Computed values

Task: estimate the DD-RSH-CAM with spin-orbit coupling result for LiPbLaCl$_{6}$ [P3, #143].
Answer: computed E$_{gap}$ 5.2 eV

Task: estimate the r2SCAN result for CdPoF$_{6}$ [R$\bar{3}$, #148].
Answer: computed E$_{gap}$ 4.6 eV